Computed values

crystal, space group, system, theory, formation energy from the elements [eV/atom], measured
Zr5Cd4SnB8, R3m, -, DFT (r2SCAN), -0.73, -
BaLaPd2, "Pbcm, no. 57", -, DFT (r2SCAN), -0.72, -
Mg8Be8PbSn15P32, "I-4, no. 82", -, r²SCANh, -0.32, -
PdPtCu, "P3m1, no. 156", -, DFT (r2SCAN), -0.10, -
Y4Rh2N, P4/mmm, -, DFT (r2SCAN), -0.99, -
B1 BaTe, -, -, hybrid DFT (HSE06), -2.05, "formation enthalpy = -266 kJ/mol (NaCl type (B1), 298 K)"
Sr2Nb2O7, "Pnma, no. 62", no spin, DFT (r2SCAN), -3.20, -
CaGd3N4, "Pm-3m, no. 221", -, DFT (r2SCAN), -1.48, -
NbTe2I2, P-1, -, r²SCAN+rVV10, -0.47, -
Ni2CuSi, "P4/mmm, no. 123", -, DFT (r2SCAN), -0.29, -
LaTeI, Pnma, -, r²SCAN+rVV10, -1.76, -
Al3RuO6, "C2, no. 5", -, DFT (r2SCAN), -2.68, -
Ca4H5(NH)(NH2), "Cm, no. 8", -, DFT (r2SCAN), -0.68, -
TlPd3O4, "Fm-3m, no. 225", -, DFT (r2SCAN), -0.73, -
Sr4ON2, "I4/mmm, no. 139", -, DFT (r2SCAN), -1.14, -
Mg2BN2Cl, P-6m2, -, r²SCAN+rVV10, -1.36, -